DFT results

Q: What does rev-vdW-DF2 give for the band of the Ru-C stretch of CH bonded to two C and Ru (mixed with the skeletal bend at CH bonded to two C and Ru; the lower in wavenumber of 2 such; 2 modes per cell) at the reacting site after the step RuCp2 → Ru(C5H5)* + C5H5* on Ru(0001) (clean) (computational cell 1.0 nm² in area) (remark: such values missed their lab check in r2SCAN+rVV10; the product may have lower forms)?
A: The harmonic vibrational frequency (intensity-weighted average) is 297 cm⁻¹.

Task: estimate the vdW-DF2 result for WCl5 on θ-TaN(0001) capped by one full layer of NH standing in for the next N layer (undissociated, 1.12 molecules/nm²) (remark: not checked against measurements; an idealized termination).
Answer: adsorption energy, defined as E(adsorbate/surface) − E(surface) − E(free adsorbate) -1.23 eV

Task: estimate the GGA-PBEsol result for the band of the bend of OH bonded to two Zn (mixed with the Mo-O stretch of O bonded to Ga and Mo; the 2nd highest in wavenumber of 3 such; one mode per cell) at the reacting site before the step O-MoO2Cl* + H2O → O-MoO2(OH)* + HCl (earlier: MoO2Cl2 binds at O-H and loses Cl as HCl) on a-InGaZnO4 terminated by OH at an areal density of 6.9 nm⁻² (computational cell 1.2 nm² in area) (remark: not checked against measurements; one small patch, and a learned potential made the glass).
Answer: I_IR per cell (E ⊥ surface) 0.5 km/mol

Q: What does GGA-PBEsol give for the band of the O-H stretch of hydrogen-bonded OH bonded to Si (the higher in wavenumber of 2 such; 2 modes per cell) at the reacting site before the step O-H* + HfCl4 → O-HfCl3* + HCl on α-quartz SiO2(0001) with a geminal silanol density of 9.7 nm⁻² (computational cell 1.4 nm² in area)?
A: The average length of the bonds undergoing the stretching vibration is 0.991 Å.

Q: What does harmonic transition-state theory on optB88-vdW//rev-vdW-DF2 give for the reaction Rh(EtCp)(cod)* → Rh(cyclo[C(CHCH3)CHCHCHCH])(cod)* + H* on Rh(100) (cod: 1,5-cyclooctadiene) (remark: the same calculation in rev-vdW-DF2 missed its lab check on barriers)?
A: The log10 of the reaction probability per gas-surface collision at 300 °C is 0.0.

Task: estimate the r2SCAN meta-GGA result for interstitial H in a non-crystalline In-Ga-Zn mixed oxide (In:Ga:Zn = 1:4:1 by moles of metal) (Fermi level at the conduction band edge, relative to ½H2) (remark: a learned potential made the glass; the activation energy is too high, to judge by measurements).
Answer: SD over samples of E_f,min + E_m,LR, q = +1 0.13 eV

Task: estimate the r2SCAN+rVV10 result for the reaction Si-O + HBr → Si-Br + H-O of one molecule with one Si-O bond in carbon-doped oxide (SiCOH) with one CH3 for every three Si (amorphous Si30C10O55H30 model) (one site chosen for a low-lying TS, d(Si–O) = 1.62 Å, ∠Si–O–Si = 122°, 4 O on the attacked Si, 2 Si on the leaving O) (remark: not checked against measurements; the glass is a bond-switching model).
Answer: ΔE(free molecule + empty glass → pre-reaction complex) -0.44 eV

Q: What does r2SCAN+rVV10 give for AlN with dual cation substitution by Mg (6.25%) and Mo (2.08%) in the layered-hexagonal (h-BN-type) phase, layers held planar (fully relaxed Al44Mg3MoN48 supercell, one special quasi-random structure) (remark: not checked against measurements)?
A: The unit-cell edge length a is 3.309 Å and the lattice parameter c is 4.160 Å.

Task: estimate the r2SCAN molecular dynamics result for one impact of a neutral 50 eV Ar atom on bare (110) face of Mo (at normal incidence, lateral offsets 1.56 Å and 1.68 Å from two Mo atoms at the top, surface at 0 K, at F_max on the projectile) (remark: one trajectory, not a mean).
Answer: force F exerted on the projectile 74.9 eV/Å, d(projectile–nearest Mo) 1.46 Å, depth z of the projectile (z = 0 at the topmost host atom, z > 0 below) 0.86 Å and E_kin of the projectile 2.17 eV

Q: What does LAK on r2SCAN geometries give for an O atom (bonded to 4 In; 3.55 Å from the defect) at an O vacancy (charge 0; the missing O was bonded to 2 In and 2 Zn; nearest metals In at 1.7 Å, In at 2.0 Å, Zn at 2.1 Å, Zn at 2.5 Å and In at 3.6 Å) in amorphous oxide of In and Zn in the atomic ratio 1:1 (remark: such values missed their lab check; a learned potential made the glass)?
A: The ¹⁷O quadrupolar coupling constant C_Q is -2.84 MHz.

Q: What does PBEsol on r2SCAN geometries give for Au on Ti's site in amorphous Ti42C17N41 (mean over sites) (remark: not checked against measurements; a learned potential made the glass; some hops differ from the host atom's; some hops don't start from their lowest state; only 2 sites gave a value; sites were chosen for an easy hop of the host's atom)?
A: The binding energy of the solute–V_Ti pair at neighbouring sites (positive = bound) is 0.03 eV.

Task: estimate the r2SCAN ΔSCF on HSE06 geometries result for a Ge atom (bonded to 3 Si at 2.40 to 2.55 Å; 2.1 Å from the defect's centre; 7.7 Å into the Si0.5Ge0.5 from the other interface) at a Si vacancy (charge 0; 7.7 Å into the Si0.5Ge0.5 from the interface) in a stack of pseudomorphic Si0.5Ge0.5 on Si(001) (remark: atoms' shifts narrowly missed their lab check; one small model of the interface).
Answer: Ge 2p XPS peak shift towards higher binding energy from the mean peak position inside defect-free Si0.5Ge0.5 -0.20 eV